Simulation summary

Task: estimate the MACE-MPA-0+D3(BJ) (machine-learned potential) result for ordered Ga0.5Al1.5O3 [No. 148].
Answer: energy relative to the R3 order 3.477 meV/atom

Task: estimate the DFT-PBE result for In3 O6 Sc1 [No. 155] (remark: doubtful: it includes the strain energy of another functional's geometry).
Answer: energy relative to the R3 order -0.586 meV/atom

Task: estimate the DFT-r2SCAN result for InGa3O6 [R-3] (R-3 order with 12% unlike pairs) (remark: doubtful: it includes the strain energy of another functional's geometry).
Answer: energy relative to the R3 order 3.423 meV/atom

Q: What does r²SCAN+D3(BJ)-ATM give for ordered In1.5Ga0.5O3 [No. 148] (R-3 order with 50% unlike pairs)?
A: The energy relative to the R3 order is 8.432 meV/atom.

Q: What does vdW-DF-cx give for Ga1 O6 Sc3 [No. 155] (R32 order with 38% unlike pairs) (remark: doubtful: it includes the strain energy of another functional's geometry)?
A: The energy relative to the R3 order is -0.227 meV/atom.

Q: What does DFT-PBE give for Ga3AlO6 [R32] (R32 order with 38% unlike pairs)?
A: The energy relative to the R3 order is 1.681 meV/atom.